Computed values

Within rev-vdW-DF2, the band of the O-H stretch of weakly hydrogen-bonded OH bonded to three La (the higher in wavenumber of 2 such; one mode per cell) at the reacting site before the step O-H* + O-HfCl3* → (O)2HfCl2* + HCl (earlier: HfCl4 binds at O-H and loses Cl as HCl) on hydroxylated hexagonal La2O3(0001) at a coverage of 10.0 OH per nm² (cell area 1.2 nm²) (remark: not checked against measurements; one of several forms of this termination) is found to have an IR intensity per cell from the dynamic dipole normal to the surface of 25 km/mol.

the reaction Ir(C2H4)2(Cp)* → Ir(C2H4)2* + (Cp)* on Ir(100) was studied in harmonic transition-state theory on RPBE//rev-vdW-DF2 (remark: a bond is so stretched that an adsorbate may be little more than its pieces; DFT didn't follow the whole path), where its log10 of the site-normalized backward rate constant in s⁻¹ at unit coverages, 300 °C equals -18.7.

Reacted SiMeCl3 (split into CH3Cl2Si (on O) and Cl (on Hf)) on non-crystalline HfO2 carrying 6.7 OH per nm² of surface (surface coverage 0.84 nm⁻²) was studied in r2SCAN on r2SCAN+rVV10 geometries (remark: one small patch, and a learned potential made the glass; other products may be lower), where its adsorbate-induced VL shift vs. the surface before adsorption equals 0.32 eV.

Mo migration by the interstitial mechanism in V2AlC (space group P63/mmc) was studied in optB86b-vdW on r2SCAN geometries (remark: not checked against measurements), where its in-plane migration barrier, (001) plane equals 0.76 eV, its upper bound on the migration barrier for three-dimensional diffusion equals 5.54 eV and its formation energy of the highest transition state for Mo migration, referenced to bulk Mo equals 5.07 eV.

Within ωB97X-D3(BJ), the reactant complex of the gas-phase ligand exchange SiH3N(CH3)2 + Ga(CH3)3 → SiH2(CH3)(N(CH3)2) + GaH(CH3)2 (2S+1 = 1) is found to have a gallium–hydrogen distance for the bond that the reaction forms of 3.28 Å and a Ga-H Mayer bond order (bond formed by the reaction) of 0.00.

An ordered monolayer of the carboxylic acid C3H6O2 (R-COOH → RCOO* + ½ H2, R = ethyl) on bare Ni(111) (3.85 molecules per nm², 1 per cell) was studied in rev-vdW-DF2 (remark: this kind of calculation missed its lab check; such changes were mostly too negative), where its work function difference (coated minus uncoated) equals -1.40 eV.

perovskite BaZrO3 with 1 Mg for Zr and 2 Nb for Zr in 8 formula units (lowest arrangement found, stress-free, space group P4/m, pseudocubic axes a ≤ b ≤ c, single domain at 0 K and fixed strain) was studied in DFT (LDA) (remark: not checked against measurements), where its secant permittivity along c between ±1 MV/cm equals 55.4, its P_c(E_c = 1 MV/cm) − P_c(0) for a field along c equals 4.81 μC cm⁻² and its energy stored per unit volume in a 1 MV/cm field parallel to c equals 2.41 J/cm³.

Cr_Si in sinoite (Si2N2O) (charge -2, spin 2, about C1 symmetry, nucleus: O with 1 Si at 1.58 Å and 1 Cr at 1.90 Å, 1.9 Å from the atom with the most spin) was studied in hybrid DFT (HSE06), where its isotropic ¹⁷O HFCC equals 1.50 MHz, its ¹⁷O anisotropic hfi parameter (A∥ − a)/2 equals 1.42 MHz, its eQV_zz/h at the ¹⁷O nucleus equals -2.50 MHz, its quadrupolar asymmetry parameter η_Q equals 0.43, its atomic spin population (Voronoi partitioning) equals 0.073 electrons and its l = 0 projected spin population in the atom's PAW sphere equals -0.001 electrons.

One impact of a neutral 5 eV Cl atom on Si(100)-(2×1):Br with one Br per dimer Si atom (vertical incidence, aimed 0.1 Å from the highest Si, line passing 0.77 Å from an Br at z = +2.1 Å and 0.10 Å from an Si at z = 0 (z up from the top), slab 0 K) was studied in r2SCAN molecular dynamics (remark: not checked against measurements; one trajectory, not a mean), where its number of ruptured substrate bonds in the final configuration equals 0.00.

Within DFT (r2SCAN), an O atom (bonded to 2 Ga and 1 Zn; 3.02 Å from the defect) at an O vacancy holding two H (charge +2; as one H on metal and a hydroxyl; the missing O was bonded to 2 Ga and 1 Zn; nearest metals Ga at 1.8 Å, Zn at 2.2 Å, Ga at 2.9 Å, Zn at 3.1 Å and Ga at 3.2 Å) in non-crystalline Ga-Zn oxide of metal composition Ga:Zn = 1:1 (remark: not checked against measurements; a learned potential made the glass; without the cell's charged background, about 0.2 eV higher per unit of positive charge; with the core hole its sign may differ) is found to have an initial-state chemical shift of the O 1s binding energy from its mean in the defect-free film of 0.19 eV and an O 1s BE shift (initial state only, same atom, defective minus pristine) of 0.18 eV.

near-interfacial V_O defect containing 2 added F atoms, a-HfO2 on a-SiO2 (0.8 Å from interface 1 on the amorphous SiO2 side) was studied in DFT (r2SCAN) (remark: one site in one model; not checked against measurements), where its passivation energy with respect to molecular F2 for E_F at midgap of amorphous HfO2 (exothermic < 0) equals -7.78 eV and its passivation energy, 2 HF in and H2 out, exothermic < 0, Fermi level at amorphous HfO2 mid-gap equals -2.14 eV.

a Si dangling bond (backed by two C and one O) near the interface of SiO2 on 3C-SiC(001) (0.7 Å into the 3C-SiC from interface 1, total charge 0, reaction: Si• + H2 → Si-H + H) was studied in DFT (r2SCAN) (remark: one path at one site in one model; the end is hardly a minimum; the same calculation in HSE06 missed its lab check), where its E_FS relative to neutral DB + H2(g) equals 0.92 eV.

An O atom (neighbours In at 2.07 Å (which has 6 O), In at 2.17 Å (6 O), In at 2.18 Å (5 O), In at 2.30 Å (5 O); 3.93 Å from the defect) at an O vacancy holding one H (charge -1; as H on metal; the missing O was bonded to 4 In; nearest metals In at 2.0 Å, In at 2.2 Å, In at 2.3 Å, In at 2.6 Å and Zn at 3.5 Å) in amorphous In-Zn oxide (In:Zn = 2:1) was studied in DFT (r2SCAN) (remark: such values missed their lab check; a learned potential made the glass; it may ionize in a larger cell; metals trap two of the electrons, and in HSE06 such forms are almost never as stable as charge +1), where its ¹⁷O C_Q equals -2.23 MHz and its η_Q equals 0.54.

HF-induced Ti–N bond rupture in the oxidized titanium nitride surface model Ti(OH)3-NHTi(OH)3 under aqueous conditions (plus 3 explicit H2O, etchant conc. 1 M, route beginning with attachment of the incoming group to the metal) was studied in ωB97M-V/SMD//B3LYP-D4 (remark: this method missed its lab check; rough, as its top isn't a saddle; the metal has fewer neighbors than in many solids, so may react far more easily than its film; the metal may hold too few waters; ωB97M-V's barriers on metals are below measured ones; forms with a further bridge, which can be much lower, were left out), where its Gibbs energy of activation at 25 °C taken as the largest increase from the reactants or any preceding minimum equals 25.4 kJ mol⁻¹ and its log10 of the pseudo-first-order Eyring rate constant per bond in s⁻¹ at 25 °C and 1 mol/L etchant equals 8.3.

The v_As–Si_As pair in ZB GaAs (N↑ − N↓ equivalent to 0 μB at q = 0 and 1 μB at q = -1) was studied in HISS (remark: one charge is never the lowest (negative U); from an extrapolated curve; such barriers missed their lab check, and real ones can be far lower), where its classical barrier to hole trapping by the defect in charge state -1, from configuration-coordinate curves equals 1.73 eV.

Within binary-encounter-Bethe (BEB) theory on G0W0 levels//ωB97X-D3(BJ), gaseous ReS2 (name: rhenium disulfide) (remark: not checked against measurements) is found to have a total electron-impact ionization cross section Q_ion(70 eV) of 13.6 Å², a total electron-impact ionization cross section Q_ion(100 eV) of 12.7 Å², a total electron-impact ionization cross section Q_ion(200 eV) of 9.60 Å², a total electron-impact ionization cross section Q_ion(500 eV) of 5.44 Å² and a total electron-impact ionization cross section Q_ion(1000 eV) of 3.25 Å².

Within r2SCAN-D4//ωB97X-D3(BJ), the gas-phase dissociative electron attachment e⁻ + SbH2(OtBu) → SbH2⁻ + OtBu (remark: not checked against measurements) is found to have a thermodynamic energy threshold E_thr at 0 K of 1.25 eV.

A Zn atom (bonded to 4 O; 2.64 Å from the defect) at interstitial H (charge -1; as a hydroxyl; nearest metals Ga at 2.4 Å, Ga at 2.6 Å, Zn at 2.6 Å, Zn at 2.8 Å and Zn at 3.0 Å) in amorphous Ga-Zn oxide (Ga:Zn = 1:2) was studied in DFT (r2SCAN) (remark: not checked against measurements; a learned potential made the glass; metals trap two of the electrons, and in HSE06 such forms are almost never as stable as charge +1; without the cell's charged background, about 0.2 eV higher per unit of positive charge; with the core hole its sign may differ), where its initial-state chemical shift of the Zn 1s binding energy from its mean in the defect-free film equals -0.10 eV and its Zn 1s BE shift (initial state only, same atom, defective minus pristine) equals -0.08 eV.

Ag_C in diamond (C) (charge +2, spin 1/2, about C3v symmetry, nucleus: C with 4 C at 1.53 to 1.56 Å, 2.55 Å from the atom with the most spin, mean of 6 alike) was studied in r2SCAN on HSE06 geometries, where its atomic spin population (Voronoi partitioning) equals 0.009 electrons.

Within ωB97M-V/SMD//B3LYP-D4, borosilicate glass B-O scission by OH⁻ (aqueous, cluster model B(OH)2-OSi(OH)3) (6 additional explicit H₂O, etchant at 1 mol L⁻¹, associative reaction path) (remark: this method missed its lab check; the change with temperature is unreliable) is found to have a Gibbs energy of activation at 80 °C taken as the largest increase from the reactants or any preceding minimum of 41.6 kJ mol⁻¹ and a log10 of the pseudo-first-order Eyring rate constant per bond in s⁻¹ at 80 °C and 1 mol/L etchant of 6.7.

Within optB88-vdW//rev-vdW-DF2, dissociation of adsorbed SiH4 into SiH3* and H* on Si-terminated CoSi2(111) bearing 0.7 ⁱPr-DAD per nm² (1.49 nm² cell, iPr-dad: 1,4-diisopropyl-1,4-diazabutadiene) (remark: not checked against measurements) is found to have a ΔE_r (each adsorbed species calculated separately) of -0.86 eV.

Within RPBE, In (space group I4/mmm, No. 139) (bct structure, (011) plane sheared toward [100], with the other stresses relaxed) (remark: the same calculation in r2SCAN missed its lab check; in r2SCAN the structure is unstable, or nearly so, even before it's strained; so low a stress is rough, and there may be a later peak; the functionals may not fail in the same way; earlier instabilities weren't tested) is found to have an ideal shear strength τ_max (first peak of true stress vs. strain) of 0.46 GPa.

A Ga atom (neighbours O at 1.80, 1.83 and 1.93 Å; H at 1.62 Å; nearest metal Ga at 3.08 Å; 1.62 Å from the defect) at an O vacancy holding one H (charge +1; as H on metal; the missing O was bonded to 1 In, 2 Ga and 1 Zn; nearest metals Ga at 1.8 Å, Zn at 2.1 Å, Ga at 2.3 Å, In at 2.4 Å and Ga at 3.5 Å) in amorphous InGaZnO_x (In/Ga/Zn molar ratio 1/4/1) was studied in DFT (r2SCAN) (remark: not checked against measurements; a learned potential made the glass; without the cell's charged background, about 0.2 eV higher per unit of positive charge; with the core hole its sign may differ), where its initial-state chemical shift of the Ga 1s binding energy from its mean in the defect-free film equals 0.45 eV and its Ga 1s BE shift (initial state only, same atom, defective minus pristine) equals 0.46 eV.

Within HSE06 ΔSCF on r2SCAN geometries, an O atom (neighbours Ga at 2.08 Å (which has 4 O), In at 2.09 Å (5 O), In at 2.19 Å (6 O), In at 2.31 Å (6 O); 2.68 Å from the defect) at an O vacancy holding one H (charge +1; as H on metal; the missing O was bonded to 2 In and 1 Ga; nearest metals Ga at 1.8 Å, In at 2.1 Å, In at 2.6 Å, In at 3.2 Å and In at 3.7 Å) in amorphous InGaZnO_x (In/Ga/Zn molar ratio 3/1/1) (remark: not checked against measurements; a learned potential made the glass; without the cell's charged background, about 0.2 eV higher per unit of positive charge) is found to have an O 1s chemical shift in binding energy, referenced to the average of all O sites in the defect-free film of 0.25 eV.